Simulation summary

According to mBEEF, CsLiPdF$_{6}$ (space group P312, No. 149) has a formation energy per atom of -2.36 eV/atom.